compound  system  theory  remark  segregation energy from a substitutional site in bulk Mo (negative if bound) (most stable site) [eV]
tantalum solute at the Σ5 (310)[001] coincidence-site-lattice symmetric tilt boundary in bcc molybdenum  one segregated atom for every 0.78 nm² of boundary  r2SCAN  this method missed its lab check  0.03